Computed values

InGaAs2 (space group P-42c) was studied in r2SCAN, where its formation energy equals -0.40 eV per atom.
triclinic NiGa3V4O16 (space group P-1, triclinic) was studied in r2SCAN+U, where its formation energy equals -2.12 eV per atom.